Simulation summary

A neutral missing Te atom (VTe) in ZnCd2Hg2Te5 (C2, monoclinic) (tellurium-rich environment) was studied in r2SCAN, where its defect formation enthalpy ΔHf equals 1.79 eV.

Within r2SCAN, a neutral missing Hg atom (VHg) in HgMgTe2 (I-42d, tetragonal) (mercury-rich environment) is found to have a defect formation enthalpy ΔHf of 2.24 eV.

Within r2SCAN, a neutral O vacancy in BiNi2ScO6 (R3) (O-rich) is found to have a defect formation enthalpy ΔHf of 2.01 eV.

Within r2SCAN, a neutral missing Se atom (VSe) in ZnMg3Se4 (P-43m, cubic) (selenium-rich environment) is found to have a defect formation enthalpy ΔHf of 4.36 eV.

A neutral missing Fe atom (VFe) in Fe2O5Te (P21/c, monoclinic) (iron-rich environment) was studied in r2SCAN+U, where its defect formation enthalpy ΔHf equals 6.36 eV.

A neutral missing Cu atom (VCu) in CuHo2KSe4 (Cmcm, orthorhombic) (copper-rich environment) was studied in r2SCAN, where its defect formation enthalpy ΔHf equals 0.64 eV.

Within r2SCAN, a neutral missing O atom (VO) in C-type lutetium oxide (oxygen-rich environment) is found to have a defect formation enthalpy ΔHf of 6.99 eV.

Within r2SCAN+U, a neutral missing vanadium atom (Va_V) in VMgNaO4 (Pnma, orthorhombic) (vanadium-rich environment) is found to have a defect formation enthalpy ΔHf of 11.88 eV.